Calculated properties

HSEsol run on Ga2BiSbS4 [P2] (remark: doubtful: the cell and its end members may not have kept one structure) finished: mixing energy relative to GaBiS2 and GaSbS2 in the P2/c structure = -0.942 meV per atom